Simulation summary

r2SCAN gives a Sb atom occupying a Te lattice site (SbTe) (site 3 of 7) in Cd3Zn4Te7 (space group P1) (1-in-14 replacement) a lattice parameter a of 4.388 angstrom, a lattice parameter b of 7.709 angstrom, a lattice parameter c of 13.53 angstrom, an average distance from the dopant site to its 4 nearest neighbors of 2.721 angstrom and an atomic volume change ΔΩ/Ω_0 of -0.313 %.